Calculated properties

ordered Ga₀.₁₂₅Al₀.₈₇₅N in Cm, No. 8, Li on the Ga site, an ordered alloy by DD-RSH-CAM → r_min(Li–N), charge state q = +3 1.82 Å, Li off-site displacement, q = +3 0.53 Å, r_min(Li–N), charge state q = +1 1.85 Å, Li off-site displacement, q = +1 0.15 Å, r_min(Li–N), charge state q = 0 1.87 Å, Li off-site displacement, q = 0 0.24 Å